{"compound": "UNiGa", "space_group": "P-62m", "method": "HSE06 hybrid DFT", "remark": "doubtful: it relaxed to a cell whose proportions differ from the given one's by over 8%", "electronic DOS in a window of about ±0.2 eV centered on the Fermi energy [states/eV per atom]": 0.307, "spin polarization near the Fermi level [%]": 14.61, "maximum spin magnetic moment on a single atom [μB]": 1.939}
{"compound": "BiCuPSr2", "space_group": "No. 11", "method": "r2SCAN+SOC", "electronic DOS in a window of about ±0.2 eV centered on the Fermi energy [states/eV per atom]": 0.563}
{"compound": "Ni3Ti5", "space_group": "No. 123", "method": "r2SCAN meta-GGA", "electronic DOS in a window of about ±0.2 eV centered on the Fermi energy [states/eV per atom]": 0.973}
{"compound": "Ge2Y", "space_group": "No. 141", "system": "biaxially strained by +2% in the (001) plane", "method": "BLYP", "electronic DOS in a window of about ±0.2 eV centered on the Fermi energy [states/eV per atom]": 0.344}
{"compound": "TiAu3", "space_group": "Pm-3m", "method": "HISS", "electronic DOS in a window of about ±0.2 eV centered on the Fermi energy [states/eV per atom]": 0.418, "spin polarization near the Fermi level [%]": 28.42, "maximum spin magnetic moment on a single atom [μB]": 1.776}
{"compound": "BBi5Ga3In", "space_group": "No. 160", "method": "r2SCAN meta-GGA", "electronic DOS in a window of about ±0.2 eV centered on the Fermi energy [states/eV per atom]": 0.123}
{"compound": "C2TaTi3Tl2", "space_group": "No. 156", "method": "MS0", "electronic DOS in a window of about ±0.2 eV centered on the Fermi energy [states/eV per atom]": 0.362}
{"compound": "S5SnTeV2", "space_group": "No. 156", "system": "biaxially strained by +1% in the (0001) plane", "method": "r2SCAN+D3(BJ)", "electronic DOS in a window of about ±0.2 eV centered on the Fermi energy [states/eV per atom]": 0.155, "spin polarization near the Fermi level [%]": 79.70, "maximum spin magnetic moment on a single atom [μB]": 1.296, "E_strain [meV per atom]": 2.436, "average in-plane stress (tensile positive) [GPa]": 1.873}
{"compound": "CoPt2Zn", "space_group": "No. 99", "system": "same cell size and shape as CoNi2Zn", "method": "BLYP", "electronic DOS in a window of about ±0.2 eV centered on the Fermi energy [states/eV per atom]": 0.712, "mean magnitude of the group velocity on the Fermi surface [10⁵ m/s]": 4.252, "spin polarization near the Fermi level [%]": -42.45, "maximum spin magnetic moment on a single atom [μB]": 1.126}
{"compound": "TiTaMn4", "space_group": "F-43m", "method": "SOGGA", "electronic DOS in a window of about ±0.2 eV centered on the Fermi energy [states/eV per atom]": 1.391, "spin polarization near the Fermi level [%]": 0.84, "maximum spin magnetic moment on a single atom [μB]": 0.574}
{"compound": "AgAl4Cu2Ir", "space_group": "No. 156", "system": "uniaxial strain ∥ [0001]: -0.8%", "method": "r2SCAN meta-GGA", "electronic DOS in a window of about ±0.2 eV centered on the Fermi energy [states/eV per atom]": 0.222, "E_strain [meV per atom]": 0.869, "uniaxial stress (tension positive) [GPa]": -2.056}
{"compound": "MnFe2Ni", "space_group": "P4/mmm", "system": "-1.6% biaxial strain in the (001) plane", "method": "vdW-DF-cx", "remark": "doubtful", "electronic DOS in a window of about ±0.2 eV centered on the Fermi energy [states/eV per atom]": 1.113, "mean magnitude of the group velocity on the Fermi surface [10⁵ m/s]": 3.088, "spin polarization near the Fermi level [%]": 3.54, "maximum spin magnetic moment on a single atom [μB]": 1.697}
{"compound": "Sr2AuZn3", "space_group": "Imm2", "method": "WC", "electronic DOS in a window of about ±0.2 eV centered on the Fermi energy [states/eV per atom]": 0.620}
{"compound": "CV2W", "space_group": "No. 63", "method": "OFR2", "electronic DOS in a window of about ±0.2 eV centered on the Fermi energy [states/eV per atom]": 0.474}
{"compound": "Ag2AlBaSe4", "space_group": "No. 121", "method": "MS0", "electronic DOS in a window of about ±0.2 eV centered on the Fermi energy [states/eV per atom]": 0.353}
{"compound": "Pt5SnSb", "space_group": "P4/mmm", "method": "HSE06 hybrid DFT", "electronic DOS in a window of about ±0.2 eV centered on the Fermi energy [states/eV per atom]": 0.294}
{"compound": "BMg2Pt4", "space_group": "No. 65", "system": "at 3 GPa", "method": "HSE06 hybrid DFT", "electronic DOS in a window of about ±0.2 eV centered on the Fermi energy [states/eV per atom]": 0.223}
{"compound": "Zr4RuSi4", "space_group": "C2/m", "system": "+1.2% shear strain between [010] and [001]", "method": "DFT (PBEsol)", "electronic DOS in a window of about ±0.2 eV centered on the Fermi energy [states/eV per atom]": 0.481, "E_strain [meV per atom]": 1.151, "shear stress σ_s [GPa]": 1.829}
{"compound": "Nb2P3", "space_group": "No. 12", "method": "DFT (PBEsol)", "electronic DOS in a window of about ±0.2 eV centered on the Fermi energy [states/eV per atom]": 0.439}
{"compound": "AsLu4Te3", "space_group": "No. 65", "system": "same cell size and shape as Sc4AsTe3", "method": "DFT (PBEsol)", "electronic DOS in a window of about ±0.2 eV centered on the Fermi energy [states/eV per atom]": 0.344}
{"compound": "CuGa2Sc6", "space_group": "No. 189", "method": "MS1", "remark": "doubtful: the average over energy may be far from the value at the Fermi level itself, and can even change the other way", "electronic DOS in a window of about ±0.2 eV centered on the Fermi energy [states/eV per atom]": 1.401}
{"compound": "AlGa2InN2P2", "space_group": "No. 3", "system": "uniaxial strain ∥ [010]: -1%", "method": "AM05", "electronic DOS in a window of about ±0.2 eV centered on the Fermi energy [states/eV per atom]": 0.061}
{"compound": "In4NP2As", "space_group": "Pmm2", "method": "mBEEF", "electronic DOS in a window of about ±0.2 eV centered on the Fermi energy [states/eV per atom]": 0.018}
{"compound": "Co2Ge2Np", "space_group": "No. 139", "method": "r2SCAN meta-GGA", "remark": "doubtful: the cell isn't fully relaxed", "electronic DOS in a window of about ±0.2 eV centered on the Fermi energy [states/eV per atom]": 0.746, "spin polarization near the Fermi level [%]": 29.42, "maximum spin magnetic moment on a single atom [μB]": 3.674}
{"compound": "CaPt2AlSn", "space_group": "P4/nmm", "system": "-2% uniaxial strain along [110]", "method": "DFT (PBEsol)", "electronic DOS in a window of about ±0.2 eV centered on the Fermi energy [states/eV per atom]": 0.524, "E_strain [meV per atom]": 1.584, "uniaxial stress (tension positive) [GPa]": -1.495}
{"compound": "GaRh3", "space_group": "No. 225", "method": "OFR2", "electronic DOS in a window of about ±0.2 eV centered on the Fermi energy [states/eV per atom]": 1.260, "mean magnitude of the group velocity on the Fermi surface [10⁵ m/s]": 1.689, "spin polarization near the Fermi level [%]": -32.81, "maximum spin magnetic moment on a single atom [μB]": 0.580}
{"compound": "CHf2Mg", "space_group": "No. 160", "method": "rev-vdW-DF2", "electronic DOS in a window of about ±0.2 eV centered on the Fermi energy [states/eV per atom]": 0.625, "mean magnitude of the group velocity on the Fermi surface [10⁵ m/s]": 3.326}
{"compound": "CV2Zr", "space_group": "No. 63", "method": "DFT (PBEsol)", "electronic DOS in a window of about ±0.2 eV centered on the Fermi energy [states/eV per atom]": 0.741}
{"compound": "CoIr2W", "space_group": "No. 139", "method": "WC", "electronic DOS in a window of about ±0.2 eV centered on the Fermi energy [states/eV per atom]": 0.785, "mean magnitude of the group velocity on the Fermi surface [10⁵ m/s]": 3.814, "spin polarization near the Fermi level [%]": -12.73, "maximum spin magnetic moment on a single atom [μB]": 1.246}
{"compound": "GeO4Ru", "space_group": "No. 65", "method": "DFT (PBEsol)", "remark": "doubtful: the average over energy may be far from the value at the Fermi level itself, and can even change the other way", "electronic DOS in a window of about ±0.2 eV centered on the Fermi energy [states/eV per atom]": 0.515}
{"compound": "CoPtSi", "space_group": "No. 129", "system": "uniaxial strain ∥ [001]: -0.75%", "method": "r2SCAN meta-GGA", "electronic DOS in a window of about ±0.2 eV centered on the Fermi energy [states/eV per atom]": 0.673, "E_strain [meV per atom]": 0.527, "uniaxial stress (tension positive) [GPa]": -1.804}
{"compound": "Co2Fe3Mn2", "space_group": "No. 8", "system": "+5.4% shear, axes [010] and [001]", "method": "DFT (PBEsol)", "electronic DOS in a window of about ±0.2 eV centered on the Fermi energy [states/eV per atom]": 1.507, "spin polarization near the Fermi level [%]": 13.57, "maximum spin magnetic moment on a single atom [μB]": 2.249, "E_strain [meV per atom]": 8.096, "shear stress σ_s [GPa]": 4.441}